ZrO₂:(Ta,N) in the polar Pca2₁ phase, 3.12% cation-site Ta and 1.56% anion-site N, stress-free, one Zr₃₁TaO₆₃N SQS, monodomain, 1 = long axis, 3 = polarization direction with fluorite as the nonpolar reference
functional: r2SCAN+rVV10
remark: not checked against measurements
elastic tensor component C44: 88 GPa
elastic tensor component C55: 90 GPa
elastic tensor component C66: 126 GPa

polar orthorhombic ZrO₂ (space group Pca2_1) with 12.5% of the cations replaced by In and 12.5% by Nb, stress-free, one Zr₂₄In₄Nb₄O₆₄ SQS, monodomain, 1 = long axis, 3 = polarization direction with fluorite as the nonpolar reference
functional: LDA
remark: not checked against measurements
elastic tensor component C44: 82 GPa
elastic tensor component C55: 83 GPa
elastic tensor component C66: 120 GPa

Hf₀.₅Zr₀.₅O₂ (polar orthorhombic Pca2₁) doped with Mg on 3.12% of the cation sublattice and charge-balanced by vacancies on 1.56% of O sites, stress-free, one Zr₁₆Hf₁₅MgO₆₃ SQS, monodomain, 1 = long axis, 3 = polarization direction with fluorite as the nonpolar reference
functional: HSE06
remark: not checked against measurements
elastic tensor component C44: 87 GPa
elastic tensor component C55: 77 GPa
elastic tensor component C66: 118 GPa

polar orthorhombic (Pca21) Hf0.5Zr0.5O2, (001) film at +2% biaxial strain, one quasi-random Hf16Zr16O64 cell, single domain, axis 1 the long one and 3 along the polarization as counted from fluorite
functional: PBEsol
remark: not checked against measurements
elastic tensor component C44: 82 GPa
elastic tensor component C55: 71 GPa
elastic tensor component C66: 105 GPa

polar orthorhombic Hf₀.₅Zr₀.₅O₂ whose cation sites are 3.12% Gd and 3.12% Ga, with 1.56% of the O sites vacant to compensate, stress-free, one Hf₁₅Zr₁₅GdGaO₆₃ SQS, monodomain, 1 = long axis, 3 = polarization direction with fluorite as the nonpolar reference
functional: PBEsol
remark: not checked against measurements
elastic tensor component C44: 74 GPa
elastic tensor component C55: 73 GPa
elastic tensor component C66: 111 GPa

polar orthorhombic ZrO₂ (space group Pca2_1) with 6.25% of the cations replaced by Ga and 6.25% by Nb, stress-free, one Zr₂₈Ga₂Nb₂O₆₄ SQS, monodomain, 1 = long axis, 3 = polarization direction with fluorite as the nonpolar reference
functional: r2SCAN
remark: not checked against measurements
elastic tensor component C44: 77 GPa
elastic tensor component C55: 66 GPa
elastic tensor component C66: 103 GPa

polar orthorhombic (Pca21) HfO2 with Mg on 3.12% of the cation sites and compensating vacancies on 1.56% of the O sites, (001) film at +2% biaxial strain, one quasi-random Hf31MgO63 cell, single domain, axis 1 the long one and 3 along the polarization as counted from fluorite
functional: LDA
remark: not checked against measurements
elastic tensor component C44: 85 GPa
elastic tensor component C55: 77 GPa
elastic tensor component C66: 113 GPa

polar orthorhombic Hf₀.₅Zr₀.₅O₂ (space group Pca2_1) with 12.5% of the cations replaced by Al and 12.5% by Nb, stress-free, one Hf₁₂Zr₁₂Al₄Nb₄O₆₄ SQS, monodomain, 1 = long axis, 3 = polarization direction with fluorite as the nonpolar reference
functional: PBEsol
remark: not checked against measurements
elastic tensor component C44: 69 GPa
elastic tensor component C55: 49 GPa
elastic tensor component C66: 91 GPa

HfO₂ (polar orthorhombic Pca2₁) doped with Al on 12.5% of the cation sublattice and charge-balanced by vacancies on 3.12% of O sites, (111) layer strained biaxially by 0%, random alloy modelled by a single Hf₂₈Al₄O₆₂ SQS, no domain walls, long axis as 1 and polarization direction as 3, fluorite taken as the nonpolar reference
functional: LDA
remark: not checked against measurements; a more distorted form of the stress-free polar phase is lower
elastic tensor component C44: 84 GPa
elastic tensor component C55: 61 GPa
elastic tensor component C66: 109 GPa

HfO₂:Ti (Pca2₁, Ti on 6.25% of cation sites), (001) layer strained biaxially by +1%, random alloy modelled by a single Hf₃₀Ti₂O₆₄ SQS, no domain walls, long axis as 1 and polarization direction as 3, fluorite taken as the nonpolar reference
functional: r2SCAN
remark: not checked against measurements
elastic tensor component C44: 89 GPa
elastic tensor component C55: 68 GPa
elastic tensor component C66: 115 GPa

polar orthorhombic Hf₀.₅Zr₀.₅O₂ (space group Pca2_1) with 12.5% of the cations replaced by In and 12.5% by Nb, stress-free, one Hf₁₂Zr₁₂In₄Nb₄O₆₄ SQS, monodomain, 1 = long axis, 3 = polarization direction with fluorite as the nonpolar reference
functional: PBEsol
remark: not checked against measurements
elastic tensor component C44: 80 GPa
elastic tensor component C55: 76 GPa
elastic tensor component C66: 113 GPa

polar orthorhombic (Pca21) Hf0.5Zr0.5O2 with Gd on 12.5% of the cation sites and compensating vacancies on 3.12% of the O sites, (001) film at 0% biaxial strain, one quasi-random Hf14Zr14Gd4O62 cell, single domain, axis 1 the long one and 3 along the polarization as counted from fluorite
functional: PBEsol
remark: not checked against measurements
elastic tensor component C44: 71 GPa
elastic tensor component C55: 58 GPa
elastic tensor component C66: 94 GPa

Hf₀.₅Zr₀.₅O₂ (polar orthorhombic Pca2₁) doped with Yb on 6.25% of the cation sublattice and charge-balanced by vacancies on 1.56% of O sites, stress-free, one Hf₁₅Zr₁₅Yb₂O₆₃ SQS, monodomain, 1 = long axis, 3 = polarization direction with fluorite as the nonpolar reference
functional: LDA
remark: not checked against measurements
elastic tensor component C44: 85 GPa
elastic tensor component C55: 86 GPa
elastic tensor component C66: 122 GPa

ZrO₂ (polar orthorhombic Pca2₁) doped with Al on 6.25% of the cation sublattice and charge-balanced by vacancies on 1.56% of O sites, (001) layer strained biaxially by -2%, random alloy modelled by a single Zr₃₀Al₂O₆₃ SQS, no domain walls, long axis as 1 and polarization direction as 3, fluorite taken as the nonpolar reference
functional: LDA
remark: not checked against measurements
elastic tensor component C44: 72 GPa
elastic tensor component C55: 76 GPa
elastic tensor component C66: 118 GPa

polar orthorhombic (Pca21) HfO2 with N on 1.56% of the anion sites and F on 1.56% of the anion sites, stress-free, Hf32O62NF cell, single domain, axis 1 the long one and 3 along the polarization as counted from fluorite
functional: PBEsol
remark: not checked against measurements
elastic tensor component C44: 90 GPa
elastic tensor component C55: 91 GPa
elastic tensor component C66: 131 GPa

polar orthorhombic ZrO₂ whose cation sites are 12.5% Al and 6.25% Ge, with 3.12% of the O sites vacant to compensate, stress-free, one Zr₂₆Al₄Ge₂O₆₂ SQS, monodomain, 1 = long axis, 3 = polarization direction with fluorite as the nonpolar reference
functional: r2SCAN+rVV10
remark: not checked against measurements; the polar phase is strongly distorted
elastic tensor component C44: 58 GPa
elastic tensor component C55: 18 GPa
elastic tensor component C66: 80 GPa